First-principles data

[AM05] aluminium antimonide in P4_2/mnm: energy difference ΔE with respect to the zincblende phase = 71.33 meV per atom
[PET-MAD-S 1.6 (machine-learned potential)] ordered Si0.5Ge0.5 in P6_3/mmc: energy difference ΔE with respect to the zincblende phase = 483.7 meV per atom